gaseous Si(CF3)4, name: tetrakis(trifluoromethyl)silane / binary-encounter-Bethe (BEB) theory on Hartree-Fock orbitals with an ωB97M-V threshold (remark: not checked against measurements; its ionization threshold is unsure) / electron-impact total ionization cross section (TICS) at 15 eV: 0.309 Å² / electron-impact total ionization cross section (TICS) at 20 eV: 1.22 Å² / electron-impact total ionization cross section (TICS) at 30 eV: 6.04 Å² / electron-impact total ionization cross section (TICS) at 50 eV: 12.8 Å² / electron-impact total ionization cross section (TICS) at 70 eV: 16.0 Å² / electron-impact total ionization cross section (TICS) at 100 eV: 17.8 Å²
gaseous TiOF2, name: difluorooxotitanium / binary-encounter-Bethe (BEB) theory on Hartree-Fock orbitals with an ωB97M-V threshold (remark: not checked against measurements; its ionization threshold is unsure; Hartree-Fock's electronic state may differ from DFT's) / electron-impact total ionization cross section (TICS) at 15 eV: 0.183 Å² / electron-impact total ionization cross section (TICS) at 20 eV: 1.02 Å² / electron-impact total ionization cross section (TICS) at 30 eV: 2.90 Å² / electron-impact total ionization cross section (TICS) at 50 eV: 4.84 Å² / electron-impact total ionization cross section (TICS) at 70 eV: 5.69 Å² / electron-impact total ionization cross section (TICS) at 100 eV: 6.11 Å²